Simulation summary

* α-gallium nitride, structure relaxed with r2SCAN+D4: r²SCAN (remark: of the electrons alone, at long wavelengths) index of refraction (n) 2.32, Δn 0.0342; vs expt.: refractive index 2.4 (wurtzite, at 555 nm, 300 K)
* Sr(N₃)₂ (strontium azide) (Fddd): revPBE+D3 (remark: of the electrons alone, at long wavelengths) index of refraction (n) 1.70, Δn 0.392
* Bi12GeO20 (I23), on the r2SCAN structure: r2SCAN with spin-orbit coupling, by independent particles and with the shift to HSE06's gap, at 589 nm index of refraction (n) 2.49, Δn 0.000; vs expt.: refractive index 2.6 (single crystal, at 633 nm)
* BaLa₂ZnO₅ (I4/mcm): r2SCAN+D3 (remark: of the electrons alone, at long wavelengths) index of refraction (n) 2.11, Δn 0.0296
* CdCl2-type nickel(II) chloride: HSE06 (remark: of the electrons alone, at long wavelengths) index of refraction (n) 1.76, Δn 0.310
* mullite-type BiMn₂O₅, using the r²SCAN-D3 relaxed structure: HSE06 (remark: on the structure from r²SCAN+D3, of the electrons alone, at long wavelengths) index of refraction (n) 2.52, Δn 0.260
* Bi2Mo3O12 (P21/c): r2SCAN0 (remark: of the electrons alone, at long wavelengths) index of refraction (n) 2.09, Δn 0.121
* wolframite-type manganese tungstate: PBE0 (remark: of the electrons alone, at long wavelengths) index of refraction (n) 2.13, Δn 0.142; vs expt.: refractive index 2.22 (huebnerite, at 589 nm), size of the birefringence 0.13 (hübnerite, single crystal, at 589 nm)
* ScF₃ (scandium fluoride) (Pm3̄m): B3LYP (remark: of the electrons alone, at long wavelengths) index of refraction (n) 1.42, Δn 0.000; vs expt.: refractive index 1.401 (at 589 nm)
* monoclinic zinc tungstate: PBE0 (remark: of the electrons alone, at long wavelengths) index of refraction (n) 2.10, Δn 0.140; vs expt.: refractive index 2.2
* LiGaO₂ (lithium gallate) (Pna2₁): LDA (remark: of the electrons alone, at long wavelengths) index of refraction (n) 1.83, Δn 0.0351; vs expt.: refractive index 1.7852 (single crystal, at 470 nm, greatest principal value)
* CuSO4 (Pnma): PBEsol+U (remark: of the electrons alone, at long wavelengths, on the crystal relaxed again in that, with a U of 7 eV on Cu) index of refraction (n) 1.94, Δn 0.0579; vs expt.: refractive index 1.733 (chalcocyanite, at 589 nm)
* rhombohedral perovskite praseodymium aluminate: B3LYP (remark: of the electrons alone, at long wavelengths) index of refraction (n) 2.01, Δn 0.0219
* HgIn₂Te₄ (I4̄2m): PBEsol (remark: of the electrons alone, at long wavelengths) index of refraction (n) 3.55, Δn 0.0904
* NaI (Fm-3m): PBE+D3 (remark: of the electrons alone, at long wavelengths) index of refraction (n) 1.86, Δn 0.000; vs expt.: refractive index 1.77 (single crystal, Tl-activated scintillator)
* ZrSe₃ (zirconium triselenide) (P2₁/m), after r2SCAN+rVV10 structural relaxation: r2SCAN+rVV10 with independent particles and G0W0's gap (remark: at long wavelengths) index of refraction (n) 3.04, Δn 0.575
* orthorhombic YFeO3 (Pnma): HSEsol (remark: of the electrons alone, at long wavelengths) index of refraction (n) 2.24, Δn 0.0510; vs expt.: size of the birefringence 0.034 (single crystal, n_a - n_b, light along c, wavelengths 1100-1800 nm; later compensator data somewhat smaller, polarization rotation spectrum)
* rock-salt CoO (Fm-3m): PBEsol+U (remark: of the electrons alone, at long wavelengths, on the crystal relaxed again in that, with a U of 3.32 eV on Co) index of refraction (n) 2.56, Δn 0.000; vs expt.: refractive index 2.3 (at 589 nm)
* double perovskite barium magnesium tungstate, structure relaxed with r2SCAN+D4: r²SCAN (remark: of the electrons alone, at long wavelengths) index of refraction (n) 2.06, Δn 0.000
* siderite (iron carbonate): revPBE (remark: of the electrons alone, at long wavelengths) index of refraction (n) 2.17, Δn 0.414; vs expt.: refractive index 1.789 (calcite type, geometric mean of ordinary (twice) and extraordinary indices), size of the birefringence 0.24 (siderite, at 589 nm)
* lead chlorapatite (Pb₅(PO₄)₃Cl): PBE+D3 (remark: of the electrons alone, at long wavelengths) index of refraction (n) 2.10, Δn 0.00301; vs expt.: refractive index 2.06 (pyromorphite, at 589 nm), size of the birefringence 0.012 (pyromorphite, at 589 nm)
* SrGeO3 (Pm-3m): HSEsol (remark: of the electrons alone, at long wavelengths) index of refraction (n) 1.99, Δn 0.000
* baghdadite (Ca₃ZrSi₂O₉): r²SCAN (remark: of the electrons alone, at long wavelengths) index of refraction (n) 1.77, Δn 0.0273; vs expt.: refractive index 1.658 (baghdadite, single crystal, at 589 nm, middle principal value, natural, about 11% Ti on Zr site)
* BaTm₂ZnO₅ (Pnma): r²SCAN (remark: of the electrons alone, at long wavelengths) index of refraction (n) 2.04, Δn 0.0174